DFT results

| crystal | space group | method | directionally averaged hole effective mass (harmonic mean) [m_0] | median of the energy distribution of optical transitions [eV] |
|---|---|---|---|---|
| YMoN3 | Ama2 | BEEF-vdW | 0.827 | 4.601 |